crystal  symmetry  theory  formation energy [eV/atom]
Lu5Zr3Co16  P-43m  r²SCAN  -0.20
NdCrOS2  C2/m, No. 12  r²SCAN  -2.23
TaNbC  P3m1  r²SCAN  -0.64
Ti4GeB4N  R3m, No. 160  r²SCAN  -1.17
cesium rubidium tin phosphide (Cs4RbSnP3)  P2_1/c, No. 14  r²SCAN+rVV10  -0.50
intermetallic Sc4Hf2Tc3Al3  P4/mmm, No. 123  r²SCAN  -0.46
strontium gallate (SrGa2O4)  P2_1/m, No. 11  r²SCANh  -2.42
gallium hafnium nitride (GaHf5N8)  F-43m, No. 216  PBEsol  -1.36
barium tungsten oxide (BaW6O12)  R-3, No. 148  r²SCAN  -2.24
CuAu-type MgIn  -  PBEsol  -0.12
Sc5N4H  I4/m, No. 87  r²SCAN  -1.83
Zn2P2S  I-4m2, No. 119  r²SCANh  -0.54